{"compound": "L12 Pd3Sn", "method": "PET-OMAD-S (machine-learned potential)", "lowest Γ-point phonon frequency excluding acoustic modes (imaginary reported as negative) [cm^-1]": 114.2}
{"compound": "Hg3 S2 Se1", "space_group": "I-4m2, tetragonal", "method": "LDA", "lowest Γ-point phonon frequency excluding acoustic modes (imaginary reported as negative) [cm^-1]": 21.07}